Computed values

Task: estimate the PBEsol result for hcp Pb (0001) (17.5 Å thick).
Answer: mean distance to the nearest neighbour 3.416 Å, distance between the film's outermost nuclei 14.34 Å and shortest distance between two atoms 3.404 Å

Task: estimate the PET-OMat-S (machine-learned potential) result for Si$_6$Ge$_3$CSn$_2$ (Cm) (remark: doubtful: the cell and its end members may not have kept one structure).
Answer: energy of mixing from Si3Ge2Sn and Si3C2Sn in the Cm structure 47.73 meV/atom